GeSi2O6 (C222), -2.25% uniaxial strain along [001], other dimensions held by PBE+D3(BJ) => strain energy 3.731 meV atom⁻¹, σ (uniaxial, tension positive) -3.661 GPa
Sn2PtSe6 (P-3m1, no. 164), -2.4% [11-20] uniaxial strain by PET-MAD-S 1.6+D3(BJ) (machine-learned potential) => strain energy 4.443 meV atom⁻¹, σ (uniaxial, tension positive) -2.474 GPa
Fe2Co3Pt3 (P-4m2, no. 115), (001)-plane biaxial strain: -0.8% by EAM (force field) => strain energy 0.683 meV atom⁻¹, mean in-plane stress σ∥ (positive = tensile) -1.133 GPa
HgS (P6_3mc, no. 186), -1.5% biaxial strain parallel to (10-10), zero out-of-plane strain by DFT-PBEsol => strain energy 5.000 meV atom⁻¹, mean in-plane stress σ∥ (positive = tensile) -2.093 GPa
CaHfNi4Si4 (C2/m, no. 12), -2% [100] uniaxial strain by PET-OMat-S (machine-learned potential) => strain energy 2.959 meV atom⁻¹, σ (uniaxial, tension positive) -3.257 GPa
Ba2YGaTe5 (Cmc2_1, no. 36), ε = -3.6% along [001], all other strain components zero by DFT (LDA) (remark: doubtful) => strain energy 6.984 meV atom⁻¹
bronze-phase TiO2, (001)-plane biaxial strain: +2.4% by DFT (LDA) => strain energy 15.89 meV atom⁻¹, mean in-plane stress σ∥ (positive = tensile) 8.788 GPa
RuRhCo2 (C2/m), +2% biaxial strain in the (100) plane by PET-OMat-S (machine-learned potential) => strain energy 13.01 meV atom⁻¹, mean in-plane stress σ∥ (positive = tensile) 7.977 GPa
cubic perovskite BaTiO3, under +5.4% shear between [110] and [001] by DFT-PBE => strain energy 14.00 meV atom⁻¹, τ_shear 6.378 GPa
zinc-blende InAs, +0.75% [111] uniaxial strain by PET-OMat-S+D3(BJ) (machine-learned potential) => strain energy 0.405 meV atom⁻¹, σ (uniaxial, tension positive) 0.623 GPa
Ge3Si3N8 (Pm, no. 6), -1.5% [010] uniaxial strain by PET-MAD-S 1.6 (machine-learned potential) => strain energy 3.553 meV atom⁻¹, σ (uniaxial, tension positive) -6.827 GPa
NaLaTi2O6 (P4/mmm, no. 123), ε = +2.4% along [010], all other strain components zero by DFT-PBEsol => strain energy 5.786 meV atom⁻¹, σ (uniaxial, tension positive) 6.850 GPa